Simulation summary

## the reaction Al(iPr-amd)I* → Al(iPr-amd)* + I* on Al/Co-terminated CoAl(110), iPr-amd: N,N'-diisopropylacetamidinate
harmonic transition-state theory on optB88-vdW//rev-vdW-DF2 results
remark: the same calculation in rev-vdW-DF2 missed its lab check on barriers; a bond is so stretched that an adsorbate may be little more than its pieces
base-10 logarithm of the forward reaction rate constant in s⁻¹ at 200 °C: 8.9
base-10 logarithm of the forward reaction rate constant in s⁻¹ at 300 °C: 9.5
base-10 logarithm of the forward reaction rate constant in s⁻¹ at 400 °C: 10.0

## Si-N bond breaking by HF(aq) in SiCN modeled as a Si(NH2)3-NHSi(CH3)3 cluster, associative attack at 1 molar etchant, with 3 more water molecules included explicitly
ωB97M-V/C-PCM//B3LYP-D4 results
remark: this method missed its lab check; probably overstates the barrier, as another protonated group would leave first; ωB97M-V's Si-N barriers are far below those from measured etch rates
activation free energy at 25 °C (largest rise from the reactants or any earlier minimum): 51.9 kJ/mol
log10 k (Eyring, per bond, k in s⁻¹, 25 °C, 1 M etchant): 3.7

## amorphous oxide with a metal composition of In:Ga:Zn = 4:2:3, In atom (bonded to 5 O at 2.03 to 2.21 Å), melt-quench model no. 5, without defects
HSE06 on r2SCAN geometries results
remark: such values missed their lab check, which had only other elements; a learned potential made the glass
¹¹⁵In C_Q: -229 MHz

## gas-phase ion-pair formation e⁻ + TaEtCl4 → TaCl4⁻ + C2H5⁺ + e⁻
r2SCAN-D4//ωB97X-D3(BJ) results
remark: not checked against measurements; a ground state's spin is unsure
thermochemical onset at 0 K: 8.70 eV

## gas-phase ion-pair formation e⁻ + AgCp → Ag⁺ + Cp⁻ + e⁻
B2GP-PLYP-D3(BJ)//ωB97X-D3(BJ) results
remark: not checked against measurements
thermochemical onset at 0 K: 7.33 eV

## AlN (wurtzite), La content 8.33% of cation sites, (0001) thin film under -3% biaxial strain, one quasirandom Al44La4N48 supercell
r²SCAN results
remark: the same calculation in r2SCAN+rVV10 missed its lab check
ε∞ (E ⊥ c): 4.62
optical dielectric constant along the c-axis: 4.86

## amorphous Si3N4 with 4.3 NH2 and 4.3 NH per nm², reaction Mo(C6H6)2 → Mo(C6H6)* + C6H6 at a full inhibitor layer of acetic acid (bound by AcOH + NH2* → C2H3O2* + NH3; 4.3 per nm²), less one molecule per cell,, 1.16 nm² cell
HSE06-D3(BJ)//r2SCAN+rVV10 results
remark: not checked against measurements; a structure isn't fully relaxed; its edge-sharing tetrahedra may be unusually reactive; one patch of a glass that a learned potential made; the slab has a lower form
energy change of reaction from isolated reactants to adsorbed products: 0.66 eV
E(separated products) − E(separated reactants): 1.17 eV

## COOH adsorbed on a (0001) ruthenium surface already carrying 1.3 ethylcyclopentadienyl ligands per square nanometer, slab area 1.59 × 10⁻¹⁴ cm² per cell
rev-vdW-DF2 results
q_Bader(ads): -0.47 e
adsorbate-induced work function change: 0.09 eV
highest harmonic vibrational frequency of the adsorbate: 3510 cm-1

## amorphous oxide with a metal composition of In:Ga:Zn = 2:1:1, Zn atom (bonded to 4 O at 1.94 to 2.05 Å), melt-quench model no. 3, without defects
HSE06 on r2SCAN geometries results
remark: such values missed their lab check; a learned potential made the glass
⁶⁷Zn quadrupolar coupling constant C_Q: 22.5 MHz

## platinum (Pt) in #225, C diffusing interstitially
PBEsol + harmonic transition-state theory on rescaled r2SCAN geometries and vibrations results
remark: the same calculation in r2SCAN missed its lab check on diffusivities; run without spin, though r2SCAN would give the crystal moments
log10 of the diffusion coefficient in m²/s at 100 °C: -20.7
log10 of the diffusion coefficient in m²/s at 400 °C: -14.2
log10 of the diffusion coefficient in m²/s at 800 °C: -11.2
activation energy for diffusion from the Arrhenius slope at 400 °C: 1.07 eV
log₁₀[D₀/(m² s⁻¹)] at 400 °C: -6.2

## amorphous Ga-Zn-O with Ga:Zn = 1:1, O atom (bonded to 2 Ga and 1 Zn at 1.82 to 1.98 Å) (the lower in coupling of 2 such), melt-quench model no. 2, without defects
r²SCAN results
remark: such values missed their lab check; a learned potential made the glass
nuclear quadrupole coupling constant C_Q of ¹⁷O: 4.44 MHz
electric-field-gradient (EFG) asymmetry η: 0.55

## fourth intermediate in the aqueous cleavage of the Si-N bond of Si(NH2)2-NH in the ring Si(NH2)2NH(SiH2NH)2 (a cluster model of silicon nitride) by HF, 3 further explicit waters, etchant at 1 mol/L, associative path; at this point: adduct
ωB97M-V/SMD//B3LYP-D4 results
Wiberg bond index of the Si–N bond to the leaving group: 0.38
IAO net charge q(Si) of the central atom: 1.77 e
leaving N atom charge (IAO): -0.96 e
Wiberg bond index (WBI) for the new Si-F bond: 0.48